First-principles data

Within r2SCAN meta-GGA, a complex of interstitial oxygen and a substitutional aluminum dopant in elemental silicon (Si) (net spin 0 μB at charge +1 and 1 μB at charge 0) (remark: one charge is never the lowest (negative U); one charge would lose its carrier to a band; one vibration describes it poorly; such barriers missed their lab check, and real ones can be far lower) is found to have a classical hole capture barrier at charge 0 from the configuration coordinate diagram of 0.49 eV.
Within r2SCAN meta-GGA, cubic SrTiO₃ (Pm-3m) with a 6.25% Nb fraction on the Ti sublattice (1.0×10²¹ cm⁻³) (periodic array of neutral dopants, at the undoped r2SCAN lattice, no spin-orbit coupling) (remark: the same calculation in HSE06 missed its lab check; forms that distort the whole host were lower) is found to have a computed change in the gap between the host-like VBM and CBM on doping of 0.093 eV.
single Bi adatom on a free-standing pristine 1T-SnS₂ monolayer was studied in HSE06+rVV10 on r2SCAN+rVV10 geometries (remark: the same calculation in r2SCAN+rVV10 missed its lab check; may not be converged; a lower state that displaces an atom of the sheet isn't counted), where its binding energy at the most stable site, relative to the free atom (positive = bound) equals 0.91 eV.
Within r2SCAN+rVV10, the reaction H2O(g) → OH* + H* (dissociative adsorption; OH goes to the Ga atom and H to the P atom) at two bonded surface atoms (bare Ga and bare P) on pristine GaP(110) (1.25 nm² cell) (remark: charges from the smooth valence density) is found to have a summed Bader charge of the atoms from the gas phase at the TS of -0.38 e and a total Bader charge of the atoms that came from the gas, with the products adsorbed of -1.06 e.
Within r2SCAN meta-GGA, a complex of a tin-on-hafnium substitution and a magnesium-on-hafnium substitution in monoclinic hafnium dioxide (charge -2) is found to have a mean Bader charge per atom for 2 O atoms lying 1.4 Å from the defect center of -1.35 e, an O Bader charge (one atom, 2.4 Å from the defect center) of -1.31 e, an O Bader charge (one atom, 2.5 Å from the defect center) of -1.30 e, a mean Bader charge per atom for 2 O atoms lying 2.9 Å from the defect center of -1.36 e, a mean Bader charge per atom for 2 O atoms lying 3.1 Å from the defect center of -1.35 e and a mean Bader charge per atom for 2 O atoms lying 3.3 Å from the defect center of -1.31 e.
Within RPBE on rescaled rev-vdW-DF2 geometries, a layer of F adatoms on Si-terminated IrSi(011) (axes b < a < c, 5.1 F atoms/nm²) (remark: the same calculation in rev-vdW-DF2 missed its lab check on pure metals) is found to have a reaction energy per F atom for HF(g) → F* + ½ H₂(g), negative if exothermic of -1.39 eV.
Ga on Mg's site in MgO in Fm-3m (charge 0, spin 1/2, about Oh symmetry, nucleus: O with 6 Mg at 2.10 to 2.11 Å, 3.64 Å from the atom with the most spin, mean of 8 alike) was studied in PBEsol on HSE06 geometries (remark: this charge is never the stable one), where its isotropic ¹⁷O hyperfine constant A_iso equals -8.31 MHz, its uniaxial hyperfine constant b of the oxygen-17 nucleus (A∥ = a + 2b) equals -0.18 MHz, its ¹⁷O NQCC equals -0.01 MHz and its local spin population from Voronoi analysis equals 0.002 electrons.
Within r2SCAN meta-GGA, an In atom (bonded to 5 O; 3.78 Å from the defect) at interstitial H (charge +1; as a hydroxyl; nearest metals Zn at 2.4 Å, Ga at 2.7 Å, Zn at 2.8 Å, Ga at 2.8 Å and Zn at 2.9 Å) in low-density a-InGaZnO₄ (ρ = 5.53 g/cm³) (remark: such values missed their lab check, which had only other elements; a learned potential made the glass) is found to have an indium-115 quadrupolar coupling C_Q of -185 MHz and an asymmetry parameter η of the electric field gradient tensor of 0.83.
Within harmonic transition-state theory on optB88-vdW//rev-vdW-DF2, the reaction O₃* → O₂* + O* on Ir(111) precovered with 1.9 hfac per nm² (1.61 nm² cell, hfac: hexafluoroacetylacetonate) (remark: the same calculation in rev-vdW-DF2 missed its lab check on clean surfaces' barriers; the layer rearranges into a higher form than its reference, and a lower one may exist; an adsorbed state may be short-lived; it may split as it lands; no saddle, as the path falls straight to the products) is found to have a log10 of the rate constant of the forward reaction in s⁻¹ at 200 °C of 12.5, a log10 of the rate constant of the forward reaction in s⁻¹ at 300 °C of 12.4 and a log10 of the rate constant of the forward reaction in s⁻¹ at 400 °C of 12.3.
Within transition-state theory with Eckart tunneling on PBE0-D3(BJ)//ωB97X-D3(BJ), the gas-phase abstraction Ta(CH3O)5 + NH2 → Ta(CH3O)4(HCHO) + NH3 (remark: not checked against measurements; overstated, as the saddle lies below the reactants) is found to have a log10 of the high-pressure-limit rate constant (cm³ molecule⁻¹ s⁻¹) at 100 °C of -9.6, a log10 of the high-pressure-limit rate constant (cm³ molecule⁻¹ s⁻¹) at 200 °C of -10.3, a log10 of the high-pressure-limit rate constant (cm³ molecule⁻¹ s⁻¹) at 300 °C of -10.9 and a log10 of the high-pressure-limit rate constant (cm³ molecule⁻¹ s⁻¹) at 400 °C of -11.3.
Within DD-r2SCAN, a zirconium-on-cadmium substitution in cadmium(II) telluride (CdTe) (net spin 0 μB at charge +2 and 1 μB at charge +1) (remark: such values missed their lab check) is found to have a classical (Franck-Condon) emission energy for radiative electron capture at charge +2 of 0.59 eV, a Franck-Condon photoionization energy for electron release from charge +1 of 1.10 eV, a vertical PL energy, valence band hole captured by the defect at q = +1 of 0.70 eV and a vertical absorption energy for exciting a valence band electron to the defect at charge +2 of 1.21 eV.
Within r2SCAN meta-GGA, Fe_Ga at the Ga core of the 30° Shockley partial dislocation in gallium(III) antimonide (GaSb) in F4̄3m (Burgers vector 1/6⟨112⟩, line along ⟨110⟩, glide plane (111), core structure: glide set, with its core atoms paired along the line, one defect per 17.3 Å of line) (remark: not checked against measurements; includes the potential of a charged line, which depends on the cell) is found to have a 0/-1 charge-state transition energy at the dislocation core, referenced to the bulk valence band edge of 0.13 eV.